1. MoO<sub>2</sub>(010) (P2<sub>1</sub>/c)/YPd<sub>3</sub>(100) (Pm-3m), coincidence cell 3: r2SCAN+rVV10 separation work 1.98 J m-2, shortest interatomic distance across the interface 2.07 Å, work function of MoO<sub>2</sub> minus that of YPd<sub>3</sub> 2.44 eV
2. La<sub>2</sub>O<sub>3</sub>(0001) (P-3m1)/Li<sub>2</sub>Te(111) (Fm-3m): r2SCAN+rVV10 separation work 0.730 J m-2, shortest interatomic distance across the interface 1.87 Å, interfacial dipole energy -0.168 eV
3. P63/mmc Pr(0001) on Pnnm CaBr2(010): r2SCAN+rVV10 (remark: this method failed a lab check: work of separation) separation work 0.733 J m-2
4. Ca<sub>2</sub>Si(001) (Pnma)/TlF(100) (Pbcm): r2SCAN+rVV10 separation work 0.621 J m-2, shortest interatomic distance across the interface 2.17 Å, interfacial dipole energy -0.333 eV
5. In<sub>4</sub>Se<sub>3</sub>(010) (Pnnm)/Ba<sub>2</sub>BiSbO<sub>6</sub>(10-14) (R-3): r2SCAN+rVV10 separation work 0.367 J m-2, shortest interatomic distance across the interface 2.19 Å, interfacial dipole energy 0.206 eV
6. BaZnOS(010) (Cmcm)/AgInO<sub>2</sub>(11-20) (R-3m): r2SCAN+rVV10 separation work 0.826 J m-2, shortest interatomic distance across the interface 2.53 Å, interfacial dipole energy 0.630 eV
7. BeSe(110) (F-43m)/CdP<sub>2</sub>(110) (Pna2<sub>1</sub>), coincidence cell 2: r2SCAN+rVV10 separation work 0.501 J m-2, shortest interatomic distance across the interface 2.15 Å, interfacial dipole energy 0.308 eV
8. Nb(110) (Im-3m)/Si<sub>3</sub>N<sub>4</sub>(10-10) (P31c), coincidence cell 2: r2SCAN+rVV10 (remark: this method failed a lab check: work of separation) separation work 3.96 J m-2
9. NaLuS<sub>2</sub>(0001) (R-3m)/CaS(100) (Fm-3m), coincidence cell 2: r2SCAN+rVV10 separation work 0.403 J m-2, shortest interatomic distance across the interface 2.62 Å, interfacial dipole energy -0.809 eV
10. Fd-3m ZnGa2O4(100) on I-43d Th3P4(100): r2SCAN+rVV10 separation work 2.58 J m-2, shortest interatomic distance across the interface 2.14 Å, interfacial dipole energy 2.02 eV
11. Cu(100) (Fm-3m)/InGaN<sub>2</sub>(100) (Pmc2<sub>1</sub>) [wurtzite (11-20)]: r2SCAN+rVV10 (remark: this method failed a lab check: work of separation) separation work 2.07 J m-2
12. RbBr(100) (Fm-3m)/CsPbF<sub>3</sub>(100) (Pm-3m): r2SCAN+rVV10 separation work 0.387 J m-2, shortest interatomic distance across the interface 2.81 Å, interfacial dipole energy 0.925 eV
13. ZnTe(110) (F-43m)/CuInSe<sub>2</sub>(110) (I-42d): r2SCAN+rVV10 separation work 0.966 J m-2, shortest interatomic distance across the interface 2.42 Å, interfacial dipole energy -0.161 eV
14. ZnSe(110) (F-43m)/SrZrO<sub>3</sub>(110) (Pm-3m): r2SCAN+rVV10 separation work 1.20 J m-2, shortest interatomic distance across the interface 1.95 Å, interfacial dipole energy 1.45 eV
15. Ni<sub>3</sub>S<sub>2</sub>(01-12) (R32)/SrN<sub>2</sub>O<sub>6</sub>(110) (Pa-3), coincidence cell 2: r2SCAN+rVV10 (remark: this method failed a lab check: work of separation) separation work 0.392 J m-2
16. HfTe<sub>2</sub>(0001) (P-3m1)/TaGe<sub>2</sub>(10-10) (P6<sub>2</sub>22): r2SCAN+rVV10 separation work 0.993 J m-2, shortest interatomic distance across the interface 2.76 Å, work function of HfTe<sub>2</sub> minus that of TaGe<sub>2</sub> 0.799 eV
17. NbFeSb(100) (F-43m)/Ga<sub>2</sub>O<sub>3</sub>(100) (C2/m): r2SCAN+rVV10 separation work 1.20 J m-2, shortest interatomic distance across the interface 2.12 Å, interfacial dipole energy -0.571 eV
18. Fe<sub>3</sub>Al<sub>2</sub>Si<sub>4</sub>(001) (Cmcm)/DyCl<sub>3</sub>(001) (Cmcm): r2SCAN+rVV10 (remark: this method failed a lab check: work of separation) separation work 0.714 J m-2
19. LuRh<sub>2</sub>(110) (Fd-3m)/NiB(010) (Cmcm): r2SCAN+rVV10 separation work 3.49 J m-2, shortest interatomic distance across the interface 2.05 Å, work function of LuRh<sub>2</sub> minus that of NiB -0.807 eV
20. Nb<sub>3</sub>Au(110) (Pm-3n)/BaZrO<sub>3</sub>(110) (Pm-3m): r2SCAN+rVV10 (remark: this method failed a lab check: work of separation) separation work 2.30 J m-2
21. Ba<sub>2</sub>ZnAs<sub>2</sub>(110) (Ibam)/As<sub>2</sub>Te<sub>3</sub>(001) (C2/m): r2SCAN+rVV10 separation work 0.697 J m-2, shortest interatomic distance across the interface 2.35 Å, interfacial dipole energy -1.96 eV
22. I4/m Nb5Se4(100) on Fm-3m BaF2(110): r2SCAN+rVV10 (remark: this method failed a lab check: work of separation) separation work 0.136 J m-2
23. P63/mmc AuSn(10-10) on Ibam SiSe2(010), fit 4: r2SCAN+rVV10 (remark: this method failed a lab check: work of separation) separation work 0.270 J m-2
24. Pt(110) (Fm-3m)/Zr<sub>3</sub>Te(110) (I-4): r2SCAN+rVV10 separation work 6.42 J m-2, shortest interatomic distance across the interface 2.55 Å, work function of Pt minus that of Zr<sub>3</sub>Te 1.87 eV